According to LC-ωPBE-D3(BJ)/SMD//B3LYP-D4 with no outer waters, the reaction [Mo(OH)4(H2O)2] + C3H4O4 ⇌ [MoO(C3H2O4)(H2O)3] + 2 H2O in aqueous solution (ligand, in any protonation state: malonate) (remark: not checked against measurements, and ωB97M-V/SMD's mean absolute error on binding constants is 9.3 log units) has a log10 of the equilibrium constant at 25 °C of 9.1. At the ωB97M-V/SMD//B3LYP-D4 with 12 explicit outer waters plus a DLPNO-CCSD(T) correction found without them level, the aqueous-phase addition reaction [WO4]²⁻ + C6H6O → [WO3(C6H5O)(OH)]²⁻ (ligand, in any protonation state: phenolate) (remark: not checked against measurements, and ωB97M-V/SMD's mean absolute error on binding constants is 2.5 log units) shows a log10 of the equilibrium constant at 25 °C of -3.0. According to ωB97M-V/SMD//B3LYP-D4 with 12 explicit outer waters plus a DLPNO-CCSD(T) correction found without them, the reaction [CrO2(OH)2] + C2H4O2 ⇌ [CrO3(C2H4O2)] + H2O in aqueous solution (ligand, in any protonation state: acetate) (remark: not checked against measurements, and ωB97M-V/SMD's mean absolute error on binding constants is 2.5 log units; a large T1 diagnostic; a species often fell apart among outer waters; a species may have a lower form) has a log10 of the equilibrium constant at 25 °C of -3.4. At the ωB97M-V/C-PCM//B3LYP-D4 with no outer waters level, the ligand-exchange equilibrium [Ge(OH)5]⁻ + C6H6O3 ⇌ [Ge(C6H5O3)(OH)4]⁻ + H2O in water (ligand, in any protonation state: maltolate) (remark: not checked against measurements, and ωB97M-V/SMD's mean absolute error on binding constants is 9.3 log units) shows a log10 of the equilibrium constant at 25 °C of 1.6. According to LC-ωPBE-D3(BJ)/SMD//B3LYP-D4 with no outer waters, the reaction [NbO(H2PO4)(OH)2(H2O)2] + H3PO4 ⇌ [NbO(H2PO4)2(OH)(H2O)2] + H2O in aqueous solution (ligand, in any protonation state: phosphate) (remark: not checked against measurements, and ωB97M-V/SMD's mean absolute error on binding constants is 9.3 log units) has a log10 of the equilibrium constant at 25 °C of 7.3. According to PBE0-D3(BJ)/SMD//B3LYP-D4 with 12 explicit outer waters, the ligand-exchange equilibrium [WO2(C3H2O4)(OH)(H2O)]⁻ + C3H4O4 ⇌ [WO2(C3H3O4)2(OH)]⁻ + H2O in water (ligand, in any protonation state: malonate) (remark: not checked against measurements, and ωB97M-V/SMD's mean absolute error on binding constants is 2.5 log units) has a log10 of the equilibrium constant at 25 °C of -4.0. According to LC-ωPBE-D3(BJ)/SMD//B3LYP-D4 with no outer waters, the aqueous equilibrium [As(C2H4NO2)(OH)5]⁻ + C2H5NO2 ⇌ [AsO(C2H4NO2)2(OH)2]⁻ + 2 H2O (ligand, in any protonation state: glycinate) (remark: not checked against measurements, and ωB97M-V/SMD's mean absolute error on binding constants is 9.3 log units) has a log10 of the equilibrium constant at 25 °C of -1.4. According to ωB97M-V/SMD//B3LYP-D4 with 12 explicit outer waters, the reaction [Pt(OH)4(H2O)2] + C3H4N2 ⇌ [Pt(C3H4N2)(OH)4(H2O)] + H2O in aqueous solution (ligand, in any protonation state: pyrazole) (remark: not checked against measurements, and ωB97M-V/SMD's mean absolute error on binding constants is 2.5 log units) has a log10 of the equilibrium constant at 25 °C of 8.4 and a standard Gibbs energy of reaction at 25 °C of -47.8 kJ/mol.